Simulation summary

Within DFT-HSE06, Cu on Ti's site in rutile TiO2 (P42/mnm) (net spin 1 μB at charge -2 and 0 μB at charge -3) (remark: depends on the cell's size; the host also self-traps holes; such energies were too low in their lab check) is found to have a vertical emission energy if radiative (hole capture at charge -3) of 2.13 eV.

Within DD-r²SCAN, Au on C's site in C (Fd-3m) (net spin 2 μB at charge -1 and 1 μB at charge -2) (remark: such values missed their lab check) is found to have a vertical emission energy if radiative (electron capture at charge -1) of 0.63 eV, a vertical photoionization energy (electron release from charge -2) of 0.94 eV, a vertical emission energy if radiative (hole capture at charge -2) of 4.64 eV and a vertical photoionization energy (hole release from charge -1) of 4.95 eV.

A Sb_Y center in bixbyite yttrium sesquioxide (on Y bonded to 6 O at 2.28 Å on average, magnetization 0 μB per cell at charge +2 and 1 μB per cell at charge +1) was studied in DFT-r2SCAN (remark: one charge is never the lowest (negative U); such energies were too low in their lab check), where its vertical emission energy if radiative (electron capture at charge +2) equals 0.67 eV and its vertical photoionization energy (electron release from charge +1) equals 3.38 eV.

Within DD-r²SCAN, the Vac_N–Al_Si complex in β-trisilicon tetranitride (on N bonded to 3 Si at 1.73 Å on average, magnetization 1 μB per cell at charge +1 and 0 μB per cell at charge 0) (remark: one charge is never the lowest (negative U); such values missed their lab check) is found to have a vertical emission energy if radiative (electron capture at charge +1) of 4.03 eV and a vertical photoionization energy (hole release from charge +1) of 2.92 eV.

Within DFT-HSE06, a Co_Al center in alpha-aluminum(III) oxide (#167) (net magnetization 1 μB (q = +1), 0 μB (q = 0)) (remark: such energies were too low in their lab check) is found to have a vertical emission energy if radiative (electron capture at charge +1) of 6.07 eV, a vertical photoionization energy (electron release from charge 0) of 7.87 eV, a vertical emission energy if radiative (hole capture at charge 0) of 0.24 eV and a vertical photoionization energy (hole release from charge +1) of 2.04 eV.

The Vac_Ga–Mg_Ga complex in beta-gallium sesquioxide (4-fold O-coordinated Ga site (mean distance 1.84 Å) and 6-fold O-coordinated Ga site (mean distance 2.00 Å), total magnetic moment 2 μB for q = -2 and 1 μB for q = -3, metastable configuration for q = -3) was studied in DFT-HSE06 (remark: the pair isn't bound at some charges; its two charges lie on unlike sites; such energies were too low in their lab check), where its vertical emission energy if radiative (electron capture at charge -2) equals 0.28 eV and its vertical photoionization energy (electron release from charge -3) equals 2.83 eV.

Interstitial Ru in zinc-blende GaAs (F-43m) (net spin 1 μB at charge +1 and 2 μB at charge 0) was studied in DFT-HSE06 (remark: such energies were too low in their lab check), where its vertical emission energy if radiative (electron capture at charge +1) equals 0.59 eV, its vertical photoionization energy (electron release from charge 0) equals 0.94 eV, its vertical emission energy if radiative (hole capture at charge 0) equals 0.41 eV and its vertical photoionization energy (hole release from charge +1) equals 0.76 eV.

An O_i center in monoclinic zirconium(IV) oxide (net magnetization 1 μB (q = -1), 0 μB (q = -2)) was studied in DD-r²SCAN (remark: one charge is never the lowest (negative U); such values missed their lab check), where its vertical emission energy if radiative (electron capture at charge -1) equals 1.65 eV and its vertical photoionization energy (electron release from charge -2) equals 5.15 eV.

Within HISS, the Vac_O–Ba_Hf complex in monoclinic hafnium(IV) oxide (#14) (on O bonded to 3 Hf at 2.08 Å on average, magnetization 1 μB per cell at charge +1 and 0 μB per cell at charge 0) (remark: one charge is never the lowest (negative U); such values missed their lab check) is found to have a vertical emission energy if radiative (electron capture at charge +1) of 3.94 eV.

A Si_Hf center in hafnium(IV) silicate (HfSiO4) (#141) (net magnetization 2 μB (q = +2), 1 μB (q = +1)) was studied in DFT-r2SCAN (remark: the same atoms are lower as another defect; one charge would lose its carrier to a band; such energies were too low in their lab check), where its vertical emission energy if radiative (electron capture at charge +2) equals 5.81 eV and its vertical photoionization energy (hole release from charge +2) equals 0.18 eV.

Within DFT-r2SCAN, a W_Al center in wurtzite aluminium nitride (#186) (net magnetization 0 μB (q = +3), 1 μB (q = +2)) (remark: such energies were too low in their lab check) is found to have a vertical emission energy if radiative (electron capture at charge +3) of 2.97 eV, a vertical photoionization energy (electron release from charge +2) of 4.49 eV, a vertical emission energy if radiative (hole capture at charge +2) of 0.41 eV and a vertical photoionization energy (hole release from charge +3) of 1.94 eV.

Within HISS, O on N's site next to a vacancy of Ga in wurtzite GaN (P63mc) (net spin 2 μB at charge 0 and 1 μB at charge -1) (remark: the spin is unsure; such values missed their lab check) is found to have a vertical emission energy if radiative (electron capture at charge 0) of 1.44 eV, a vertical photoionization energy (electron release from charge -1) of 2.89 eV, a vertical emission energy if radiative (hole capture at charge -1) of 1.17 eV and a vertical photoionization energy (hole release from charge 0) of 2.62 eV.

Within DD-r²SCAN, vanadium (V, which isn't a vacancy) on Si's site next to a vacancy of Si in 4H-SiC (P63mc) (on the hexagonal site of Si and the quasi-cubic site of Si, net spin 0 μB at charge +1 and 1 μB at charge 0, in a metastable form at charge +1) (remark: the same atoms are lower as another defect; the spin is unsure; may be a broken-symmetry spin state; such values missed their lab check) is found to have a vertical emission energy if radiative (electron capture at charge +1) of 2.83 eV and a vertical photoionization energy (hole release from charge +1) of 0.67 eV.

Within DD-r²SCAN, the Ge_Si–C_Si complex in alpha-quartz silicon(IV) oxide (net magnetization 1 μB (q = -1), 0 μB (q = -2)) (remark: one charge is never the lowest (negative U); the same atoms are lower as another defect; such values missed their lab check) is found to have a vertical emission energy if radiative (electron capture at charge -1) of 0.20 eV, a vertical photoionization energy (electron release from charge -2) of 4.30 eV, a vertical emission energy if radiative (hole capture at charge -2) of 6.28 eV and a vertical photoionization energy (hole release from charge -1) of 10.38 eV.

A Mg_Sn center in rutile tin(IV) oxide (net magnetization 1 μB (q = -1), 0 μB (q = -2)) was studied in DD-r²SCAN (remark: such values missed their lab check), where its vertical emission energy if radiative (electron capture at charge -1) equals 0.73 eV, its vertical photoionization energy (electron release from charge -2) equals 3.21 eV, its vertical emission energy if radiative (hole capture at charge -2) equals 0.78 eV and its vertical photoionization energy (hole release from charge -1) equals 3.26 eV.

Within DD-r²SCAN, a N_O center in cubic scandium sesquioxide (#206) (net spin moment: 1 μB for charge +4, 2 μB for charge +3, metastable defect configuration for charge +4) (remark: may be a broken-symmetry spin state; one charge is never the lowest (negative U); an unsure charge correction; such values missed their lab check) is found to have a vertical emission energy if radiative (electron capture at charge +4) of 4.69 eV and a vertical photoionization energy (hole release from charge +4) of 2.02 eV.

The Vac_O–Ag_Zn complex in wurtzite zinc monoxide (net magnetization 1 μB (q = +2), 0 μB (q = +1)) was studied in DFT-r2SCAN (remark: one charge would lose its carrier to a band; such energies were too low in their lab check), where its vertical emission energy if radiative (electron capture at charge +2) equals 0.92 eV and its vertical photoionization energy (hole release from charge +2) equals 0.34 eV.

Within DD-r²SCAN, the Si_i–As_Si complex in c-elemental silicon (net spin moment: 1 μB for charge +2, 0 μB for charge +1, metastable defect configuration for charge +1) (remark: one charge is never the lowest (negative U); it has rearranged away from the named sites; the pair isn't bound at some charges; such values missed their lab check) is found to have a vertical emission energy if radiative (electron capture at charge +2) of 0.59 eV, a vertical photoionization energy (electron release from charge +1) of 1.08 eV, a vertical emission energy if radiative (hole capture at charge +1) of 0.07 eV and a vertical photoionization energy (hole release from charge +2) of 0.55 eV.

The Vac_In–Ti_In complex in bixbyite diindium trioxide (6-fold O-coordinated In site (mean distance 2.18 Å) and 6-fold O-coordinated In site (mean distance 2.19 Å), total magnetic moment 1 μB for q = +1 and 0 μB for q = 0) was studied in DFT-HSE06 (remark: one charge is never the lowest (negative U); the host also self-traps holes; such energies were too low in their lab check), where its vertical emission energy if radiative (hole capture at charge 0) equals 0.44 eV.

Within DFT-HSE06, a H_i center in zinc-blende gallium monophosphide (#216) (net spin moment: 1 μB for charge 0, 0 μB for charge -1, metastable defect configuration for charge 0) (remark: one charge is never the lowest (negative U); such energies were too low in their lab check) is found to have a vertical emission energy if radiative (electron capture at charge 0) of 1.11 eV, a vertical photoionization energy (electron release from charge -1) of 2.05 eV, a vertical emission energy if radiative (hole capture at charge -1) of 0.21 eV and a vertical photoionization energy (hole release from charge 0) of 1.15 eV.

Within HISS, a C_O center in ordered Hf0.5Zr0.5O2 (#7) (at an O site coordinated by 2 Hf and 2 Zr (mean distance 2.19 Å), magnetic moment 0 μB in charge state +2 and 1 μB in charge state +1, metastable configuration in charge state +2) (remark: one charge is never the lowest (negative U); such values missed their lab check) is found to have a vertical emission energy if radiative (electron capture at charge +2) of 1.71 eV and a vertical photoionization energy (electron release from charge +1) of 4.68 eV.

Within DD-r²SCAN, a Ru_Ti center in tetragonal strontium titanium trioxide (net magnetization 2 μB (q = +2), 3 μB (q = +1)) (remark: a lower electronic state was found; depends on the cell's size; may include a distortion of the host itself; such values missed their lab check) is found to have a vertical emission energy if radiative (electron capture at charge +2) of 2.43 eV and a vertical photoionization energy (hole release from charge +2) of 1.32 eV.